## PtLa₂As₂ (101̄0) surface (space group P6₃/mmc), 3.8 Å film
PBEsol results
surface formation energy: 1.23 J m-2

## PtCuCaGe₂ (100) surface (space group I4̄m2), 4.2 Å film
rev-vdW-DF2 results
density of states within about 0.2 eV of the Fermi energy: 0.461 states/eV per atom

## SiO2 (space group P6322), Na substituting for Si, 1 in 12
PET-OMat-S (machine-learned potential) results
remark: doubtful: the cell's symmetry or starting geometry may have kept it from a lower structure
energy of substitution: 10.92 eV

## L12 Rh₃Sc (311) surface, 5.8 Å film
LDA results
remark: doubtful: it includes the strain energy of another functional's geometry
surface formation energy: 2.77 J m-2

## SnMgCs₂S₄ (space group I4̄2m)
PBEsol results
volume: 28.9 Å³/atom

## NiRu₃Zr₂Ge₃ (space group Amm2)
PET-OMat-S (machine-learned potential) results
volume: 15.8 Å³/atom

## Ni₈Ru (space group I4/mmm)
PET-OMat-S (machine-learned potential) results
shear modulus (VRH average): 92.83 GPa
E_Hill: 240.5 GPa
C11: 350.7 GPa
C12: 84.95 GPa
C13: 157.4 GPa
C33: 264.3 GPa

## Zn₂Pd₂Zr, (100) surface slab, about 11 Å thick (on the ordered crystal's own axes), with Ni for the outermost Pd
HSE06 results
calculated energy gap: 0.00 eV

## Mg3BN3 (space group P63/m)
sX-LDA results
calculated direct gap Eg,dir: 3.409 eV

## SiSn (space group I213)
PET-OMat-S (machine-learned potential) results
formation energy per atom: 0.33 eV atom⁻¹

## Nb₂Sn₂PtS₁₀ (space group Cm), two-dimensional crystal, 2 layers
HISS results
calculated energy gap: 0.46 eV

## BaPtAuBi2 (space group P21/m), (010) surface, 9.8 Å film
r2SCAN results
density of states within about 0.2 eV of the Fermi energy: 0.390 states/eV per atom